[r2SCAN with independent particles and HSE06's gap, where absorption reaches 1 per μm] Na4ZnPBr3 (P63/mmc), gap: HSE06, wavelength: 589, thickness: 500: photon energy at which absorption reaches 1 per μm = 2.31 eV
[r2SCAN with independent particles and HSE06's gap, where absorption reaches 1 per μm] K4CaZnTe4 (I222) (remark: by direct transitions alone, 0.15 eV above the indirect gap): photon energy at which absorption reaches 1 per μm = 3.10 eV
[r2SCAN with independent particles and HSE06's gap, where absorption reaches 1 per μm] Ba2HfSnO6 (Fm-3m) (remark: 0.38 eV above the gap): photon energy at which absorption reaches 1 per μm = 6.21 eV
[an independent-particle absorption spectrum (r2SCAN+D4, shifted to HSE06's gap)] GaTeCl (Pnnm) (remark: by direct transitions alone, 0.13 eV above the indirect gap): photon energy at which absorption reaches 1 per μm = 3.18 eV
[r2SCAN with independent particles and r2SCAN's gap, where absorption reaches 1 per μm] Zr2N2S (P-3m1), gap: own, wavelength: 589, thickness: 500 (remark: by direct transitions alone, 1.40 eV above the indirect gap): photon energy at which absorption reaches 1 per μm = 2.30 eV
[an independent-particle absorption spectrum (r2SCAN, shifted to HSE06's gap)] Cs2TiBr6 (Fm-3m) (remark: by direct transitions alone, 0.17 eV above the indirect gap): photon energy at which absorption reaches 1 per μm = 2.93 eV
[r2SCAN+rVV10 with independent particles and r2SCAN+rVV10's gap, where absorption reaches 1 per μm] RbGeBr3 (R3m): photon energy at which absorption reaches 1 per μm = 1.07 eV
[r2SCAN+rVV10 with independent particles and r2SCAN+rVV10's gap, where absorption reaches 1 per μm] ordered Mg0.25Cd0.75Se (P-43m): photon energy at which absorption reaches 1 per μm = 1.59 eV